Computed values

Q: What does ωB97M-V/SMD//B3LYP-D4 give for the aqueous cleavage of the Si-C bond of Si(OH)2-CH2 in the ring Si(OH)2CH2(SiH2CH2) (a cluster model of SiC or SiCO) by HF (3 further explicit waters, etchant at 1 mol/L, associative path) (remark: this method missed its lab check)?
A: The Gibbs energy of the reactant complex relative to the separated reactants (25 °C) is 24.0 kJ/mol, the Gibbs energy of the first transition state relative to the separated reactants (Si-F forms and H transfer, 25 °C) is 65.9 kJ/mol, the Gibbs energy of the intermediate relative to the separated reactants (adduct, 25 °C) is 63.6 kJ/mol, the Gibbs energy of the second transition state relative to the separated reactants (Si-C breaks and 2 H transfers, 25 °C) is 95.9 kJ/mol and the Gibbs energy of the product complex relative to the separated reactants (25 °C) is -169.4 kJ/mol.

Q: What does r2SCAN-D4/SMD//B3LYP-D4 give for the aqueous cleavage of the Si-O bond of SiH(SiH3)2-OH (a cluster model of silicon) by acid hydrolysis with H3O⁺ (3 further explicit waters, etchant at 1 mol/L, associative path) (remark: this method missed its lab check; probably too high, as the hydronium must stay beside the bond)?
A: The Gibbs energy of the reactant complex relative to the separated reactants (25 °C) is 25.9 kJ/mol, the Gibbs energy of the first transition state relative to the separated reactants (Si-O forms and H transfer, 25 °C) is 55.6 kJ/mol, the Gibbs energy of the intermediate relative to the separated reactants (adduct, 25 °C) is 51.7 kJ/mol, the Gibbs energy of the second transition state relative to the separated reactants (Si-O breaks and H transfer, 25 °C) is 55.1 kJ/mol and the Gibbs energy of the product complex relative to the separated reactants (25 °C) is 27.6 kJ/mol.

Task: estimate the LC-ωPBE-D3(BJ)/SMD//B3LYP-D4 result for wet-chemical Ge-Si bond oxidation in SiGe (GeH3-SiH3 cluster) by aqueous H2O2 containing NH3 (3 further explicit waters, etchant at 1 mol/L, its parts already together, multistep oxidation) (remark: this method missed its lab check).
Answer: Gibbs energy of the reactant complex relative to the separated reactants (25 °C) 27.6 kJ/mol, Gibbs energy of the first transition state relative to the separated reactants (Si-O forms, 25 °C) 62.1 kJ/mol, Gibbs energy of the intermediate relative to the separated reactants (with the bond whole, 25 °C) 60.8 kJ/mol, Gibbs energy of the second transition state relative to the separated reactants (Ge-O forms, Ge-Si breaks, O-O breaks and H transfer, 25 °C) 103.0 kJ/mol and Gibbs energy of the product complex relative to the separated reactants (25 °C) -393.6 kJ/mol

Task: estimate the PBE0-D3(BJ)/SMD//B3LYP-D4 result for SiF3–NHCH3 + H2O (aqueous Si–N cleavage assisted by H3PO4, SiCN cluster model) (3 further explicit waters, etchant at 1 mol/L, associative path) (remark: this method missed its lab check).
Answer: Gibbs energy of the reactant complex relative to the separated reactants (25 °C) 24.5 kJ/mol, Gibbs energy of the first intermediate relative to the separated reactants (adduct, 25 °C) 4.0 kJ/mol, Gibbs energy of the second transition state relative to the separated reactants (2 H transfers, 25 °C) 14.7 kJ/mol, Gibbs energy of the second intermediate relative to the separated reactants (adduct, 25 °C) -49.2 kJ/mol, Gibbs energy of the third transition state relative to the separated reactants (Si-O forms, 25 °C) -23.0 kJ/mol and Gibbs energy of the third intermediate relative to the separated reactants (adduct, 25 °C) -57.0 kJ/mol

Task: estimate the ωB97M-V/SMD//B3LYP-D4 result for the aqueous cleavage of the W-O bond of WO2(OH)-OWO2OH (a cluster model of WO3) by F⁻ (4 further explicit waters, etchant at 1 mol/L, a path on which the metal first binds the new group) (remark: this method missed its lab check; includes the metal's uptake of water; the metal may hold too few waters; forms with a further bridge, which can be much lower, were left out).
Answer: Gibbs energy of the reactant complex relative to the separated reactants (25 °C) -61.0 kJ/mol, Gibbs energy of the first transition state relative to the separated reactants (W-F forms and H transfer, 25 °C) -41.6 kJ/mol, Gibbs energy of the first intermediate relative to the separated reactants (with the bond whole and a new group other than water on the metal, 25 °C) -93.4 kJ/mol, Gibbs energy of the second transition state relative to the separated reactants (H transfer, 25 °C) -51.1 kJ/mol, Gibbs energy of the second intermediate relative to the separated reactants (with the bond whole and a new group other than water on the metal, 25 °C) -74.5 kJ/mol and Gibbs energy of the third transition state relative to the separated reactants (W-O breaks, 25 °C) -55.6 kJ/mol

Task: estimate the ωB97M-V/C-PCM//B3LYP-D4 result for the cleavage of the Zr–O bond by H3PO4 in water for the Zr(OH)3-OZr(OH)3 cluster model of ZrO2 (4 further explicit waters, etchant at 1 mol/L, a path on which the metal first binds the new group) (remark: this method missed its lab check; includes the metal's uptake of water; the metal may hold too few waters; forms with a further bridge, which can be much lower, were left out).
Answer: Gibbs energy of the reactant complex relative to the separated reactants (25 °C) -163.9 kJ/mol, Gibbs energy of the first transition state relative to the separated reactants (Zr-O forms, 25 °C) -130.6 kJ/mol, Gibbs energy of the first intermediate relative to the separated reactants (with the bond whole and a new group other than water on the metal, 25 °C) -170.5 kJ/mol, Gibbs energy of the second intermediate relative to the separated reactants (with the bond whole and a new group other than water on the metal, 25 °C) -113.6 kJ/mol, Gibbs energy of the third transition state relative to the separated reactants (Zr-O breaks, 25 °C) -84.4 kJ/mol and Gibbs energy of the product complex relative to the separated reactants (25 °C) -143.6 kJ/mol

Task: estimate the LC-ωPBE-D3(BJ)/SMD//B3LYP-D4 result for Si–F bond scission via acid hydrolysis with H3O⁺(aq) in the post-halogen-etch silicon model cluster Si(SiH3)3–F (6 further explicit waters, etchant at 1 mol/L, direct path with no adduct) (remark: this method missed its lab check; probably too high, as the hydronium must stay beside the bond).
Answer: Gibbs energy of the reactant complex relative to the separated reactants (25 °C) 34.7 kJ/mol, Gibbs energy of the transition state relative to the separated reactants (Si-O forms, Si-F breaks and 2 H transfers, 25 °C) 54.3 kJ/mol and Gibbs energy of the product complex relative to the separated reactants (25 °C) 40.7 kJ/mol

Task: estimate the PBE0-D3(BJ)/SMD//B3LYP-D4 result for NH4⁺-assisted cleavage by F⁻ of the Ge–Si bond in a Ge(SiH3)3-SiH3 cluster representing SiGe in water (3 further explicit waters, etchant at 1 mol/L, its parts already together, direct path with no adduct) (remark: this method missed its lab check).
Answer: Gibbs energy of the reactant complex relative to the separated reactants (25 °C) 28.1 kJ/mol, Gibbs energy of the first transition state relative to the separated reactants (Ge-F forms, Ge-O forms and Ge-Si breaks, 25 °C) 198.9 kJ/mol, Gibbs energy of the intermediate relative to the separated reactants (with the bond broken and a new group on the center, 25 °C) 193.8 kJ/mol, Gibbs energy of the second transition state relative to the separated reactants (H transfer, 25 °C) 199.0 kJ/mol and Gibbs energy of the product complex relative to the separated reactants (25 °C) 95.9 kJ/mol

Task: estimate the ωB97M-V/C-PCM//B3LYP-D4 result for the reaction of HF2⁻ with Si(C6H5)(OH)2-OSiH3 in water that breaks the Si-O bond (cluster model of a low-k film or silane monolayer) (3 further explicit waters, etchant at 1 mol/L, associative path) (remark: this method missed its lab check).
Answer: Gibbs energy of the reactant complex relative to the separated reactants (25 °C) 9.0 kJ/mol, Gibbs energy of the first transition state relative to the separated reactants (Si-F forms, 25 °C) 51.8 kJ/mol, Gibbs energy of the first intermediate relative to the separated reactants (adduct, 25 °C) 33.4 kJ/mol, Gibbs energy of the second intermediate relative to the separated reactants (adduct, 25 °C) 39.0 kJ/mol, Gibbs energy of the third transition state relative to the separated reactants (Si-O breaks, 25 °C) 42.8 kJ/mol and Gibbs energy of the product complex relative to the separated reactants (25 °C) 9.2 kJ/mol

Q: What does r2SCAN-D4/SMD//B3LYP-D4 give for Si–N bond rupture upon HF attack on the silicon nitride model compound Si(NH2)3-NH2 in aqueous media (2 further explicit waters, etchant at 1 mol/L, associative path) (remark: this method missed its lab check)?
A: The Gibbs energy of the reactant complex relative to the separated reactants (25 °C) is -11.7 kJ/mol, the Gibbs energy of the first transition state relative to the separated reactants (Si-F forms, 25 °C) is -0.1 kJ/mol, the Gibbs energy of the first intermediate relative to the separated reactants (adduct, 25 °C) is -54.3 kJ/mol, the Gibbs energy of the second intermediate relative to the separated reactants (adduct, 25 °C) is -54.0 kJ/mol, the Gibbs energy of the second transition state relative to the separated reactants (Si-N breaks, 25 °C) is -36.6 kJ/mol and the Gibbs energy of the product complex relative to the separated reactants (25 °C) is -102.7 kJ/mol.

Q: What does ωB97M-V/C-PCM//B3LYP-D4 give for aqueous W–N bond cleavage by H2O2 (O–O bond intact) in the WO2(OH)-NHWO2OH cluster model of an oxidized tungsten nitride surface (3 further explicit waters, etchant at 1 mol/L, a path on which the metal first binds the new group) (remark: this method missed its lab check; includes the metal's uptake of water; the metal may hold too few waters; forms with a further bridge, which can be much lower, were left out)?
A: The Gibbs energy of the reactant complex relative to the separated reactants (25 °C) is -51.7 kJ/mol, the Gibbs energy of the first transition state relative to the separated reactants (W-O forms, 25 °C) is -60.0 kJ/mol, the Gibbs energy of the intermediate relative to the separated reactants (with the bond whole and a new group other than water on the metal, 25 °C) is -72.5 kJ/mol, the Gibbs energy of the second transition state relative to the separated reactants (W-N breaks, 25 °C) is -37.5 kJ/mol and the Gibbs energy of the product complex relative to the separated reactants (25 °C) is -139.1 kJ/mol.

Q: What does DLPNO-CCSD(T)/CBS//B3LYP-D4 plus ωB97M-V/SMD solvation give for the cleavage of the Al–N bond by HCl in water for the AlCl2(H2O)-NH2 cluster model of AlN (3 further explicit waters, etchant at 1 mol/L, its parts already together, a path on which the metal first binds the new group) (remark: this method missed its lab check; includes the metal's uptake of water; the metal may hold too few waters)?
A: The Gibbs energy of the reactant complex relative to the separated reactants (25 °C) is -47.7 kJ/mol, the Gibbs energy of the first transition state relative to the separated reactants (Al-Cl forms, 25 °C) is -3.8 kJ/mol, the Gibbs energy of the intermediate relative to the separated reactants (with the bond whole and a new group other than water on the metal, 25 °C) is -24.5 kJ/mol, the Gibbs energy of the second transition state relative to the separated reactants (Al-N breaks and H transfer, 25 °C) is 36.0 kJ/mol and the Gibbs energy of the product complex relative to the separated reactants (25 °C) is -28.3 kJ/mol.